With r²SCAN, we obtain for Zn substituting for Mo at the (112)[1-10] symmetric tilt grain boundary in C11b MoSi2 (most stable site, one solute atom per 0.82 nm²) a shortest Zn-Si distance from the solute of 2.53 Å, a shortest Zn-Mo distance from the solute of 3.02 Å and a Voronoi volume of the Zn solute of 16.6 Å³.
With r²SCAN, we obtain for Zn substituting for Ni at the (110) twin boundary in MnP-type NiSi (most stable site, one solute atom per 0.68 nm²) a shortest Zn-Si distance from the solute of 2.41 Å, a shortest Zn-Ni distance from the solute of 2.57 Å, a Bader charge of the Zn solute of 0.21 e and a Voronoi volume of the Zn solute of 12.9 Å³.